Calculated properties

crystal & system & functional & remark & mean length of the stretching bonds [Å] \\
\hline
hydroxylated α-cristobalite SiO$_{2}$(101) (single silanols, 4.9 OH/nm²) & band of the Si-O stretch of OH bonded to Ga and Si (mixed with the Si-O stretch of OH bonded to Hf and Si; one mode per cell) at the reacting site after the step Ga-O-H* + HfCl4 → Ga-O-HfCl3* + HCl (earlier: GaMe3 binds at O-H and loses Me as CH4, then H2O replaces the grafted group's Me with OH, releasing CH4 (twice)), simulation cell of 1.6 nm² & DFT (PBEsol) & another conformer than in r2SCAN+rVV10; the product may have lower forms & 1.683 \\